Q: What does LAK on r2SCAN geometries give for a Zn atom (bonded to 4 O at 1.88 to 2.12 Å) in amorphous gallium-zinc oxide (1:2 Ga:Zn) (defect-free, quenched sample 3) (remark: such values missed their lab check; a learned potential made the glass)?
A: The ⁶⁷Zn NMR quadrupolar coupling parameter C_Q is 30.0 MHz.

Task: estimate the HSE06 on r2SCAN geometries result for a Zn atom (with a share of the trapped electrons; neighbours O at 1.96, 1.99 and 2.07 Å; nearest metal Zn at 2.43 Å; 3.03 Å from the defect) at interstitial H (charge -1; as a hydroxyl; nearest metals Zn at 2.2 Å, Zn at 2.4 Å, Zn at 2.4 Å, Zn at 2.4 Å and Zn at 2.8 Å) in amorphous gallium-zinc oxide (1:5 Ga:Zn) (remark: such values missed their lab check; a learned potential made the glass; it may ionize in a larger cell; metals trap two of the electrons, and in HSE06 such forms are almost never as stable as charge +1; includes a lasting rearrangement of the glass).
Answer: ⁶⁷Zn NMR quadrupolar coupling parameter C_Q -10.6 MHz and asymmetry parameter η of the electric field gradient tensor 0.76

Task: estimate the LAK on r2SCAN geometries result for a Zn atom (bonded to 4 O; 3.52 Å from the defect) at an O vacancy with one H 2.7 Å away (charge -1; as H on metal; the missing O was bonded to 4 Zn; the metals nearest to the vacant site are Zn at 1.6 Å, Zn at 1.7 Å, Zn at 1.7 Å, Zn at 2.8 Å and Zn at 3.1 Å) in amorphous indium-zinc oxide (1:5 In:Zn) (remark: such values missed their lab check; a learned potential made the glass; metals trap two of the electrons, and in HSE06 such forms are almost never as stable as charge +1).
Answer: ⁶⁷Zn NMR quadrupolar coupling parameter C_Q 17.3 MHz

Q: What does LAK on r2SCAN geometries give for a Zn atom (bonded to 4 O; 3.52 Å from the defect) at an O vacancy holding one H (charge +1; as H on metal; the missing O was bonded to 1 Ga and 3 Zn; nearest metals Zn at 1.7 Å, Zn at 2.1 Å, Ga at 2.7 Å, Zn at 2.7 Å and Ga at 3.5 Å) in amorphous In-Ga-Zn-O (In:Ga:Zn = 1:3:6) (remark: such values missed their lab check; a learned potential made the glass)?
A: The ⁶⁷Zn NMR quadrupolar coupling parameter C_Q is 20.5 MHz.